DFT results

| Compound | System | Theory | Remark | Result |
|---|---|---|---|---|
| Cu2O(100) with 5.6 bridging OH per nm² (a model of copper's native oxide) | reaction O-H* + MoCl5 → O-MoCl4* + HCl at a full inhibitor layer of (dimethylamino)trimethylsilane (bound by SiMe3(NMe2) + H* → SiC3H9* + C2H7N; 2.8 per nm²), 1.43 nm² cell | rev-vdW-DF2//r2SCAN+rVV10 | not checked against measurements; an unconfirmed saddle | transition-state energy relative to the separated reactants 1.61 eV; ΔETS, inhibited minus uninhibited surface, each at its best site 3.10 eV |
| clean (110) facet of W | reaction Mo(CO)6 → Mo(CO)5* + CO* at a full inhibitor layer of pyrrole (bound by pyrrole → C4H4N* + ½ H2; 4.7 per nm²), less one molecule per cell,, supercell area of 1.48 nm² | optB88-vdW//r2SCAN+rVV10 | not checked against measurements; from a constrained structure, not a true saddle | transition-state energy relative to the separated reactants -0.19 eV; ETS − EIS, with the adsorbed state as initial state (IS) 0.81 eV; ΔETS, inhibited minus uninhibited surface, each at its best site 4.31 eV |